Computed values

| Formula | Symmetry | System | Method | Remark | Top optical phonon [cm⁻¹] |
|---|---|---|---|---|---|
| monoclinic CsHS | P2_1/m | - | DFT (r2SCAN) | without LO-TO splitting | 2661 |
| SrIr2O6 | P-31m | +1.8% shear strain between [11-20] and [1-100] | SevenNet-0 (machine-learned potential) | without LO-TO splitting | 557 |